- ordered In$_{0.75}$Ga$_{0.25}$P$_{0.75}$As$_{0.25}$ in Pm, under biaxial strain of -1.5% in the (001) plane: HSE06 hybrid DFT cell volume per atom 24 A^3/atom
- AgCuAl6 in Fm-3m: DFT-LDA cell volume per atom 15 A^3/atom
- Bi$_{4}$O$_{4}$Se$_{3}$ in Amm2, under biaxial strain of -1.2% in the (010) plane: HSE06 hybrid DFT cell volume per atom 19 A^3/atom
- Ag$_{3}$S$_{2}$SbSe$_{2}$ in C2: GGA-PBEsol cell volume per atom 25 A^3/atom
- HfSSe$_{5}$Sn$_{2}$ in P3m1: rVV10 cell volume per atom 26 A^3/atom
- Mg$_{4}$SSe$_{4}$Sn in R3m: PET-MAD-S 1.6 (machine-learned potential) cell volume per atom 21 A^3/atom
- ordered Hg$_{0.125}$Zn$_{0.875}$S$_{0.75}$Te$_{0.25}$ in P3m1, under biaxial strain of +3% in the (0001) plane: r2SCAN meta-GGA cell volume per atom 23 A^3/atom
- HfRuIrIn in F-43m: GGA-PBEsol cell volume per atom 16 A^3/atom
- ordered Mg$_{0.25}$Hg$_{0.375}$Zn$_{0.375}$Se in P3m1: r2SCAN meta-GGA cell volume per atom 26 A^3/atom
- BHf$_{5}$N$_{4}$ in I4/m: r2SCAN meta-GGA cell volume per atom 12 A^3/atom
- LaRhC2 in Amm2: SevenNet-l3i5 (machine-learned potential) cell volume per atom 15 A^3/atom
- MgN$_{2}$Zr in R$\bar{3}$m: HSE06 hybrid DFT cell volume per atom 11 A^3/atom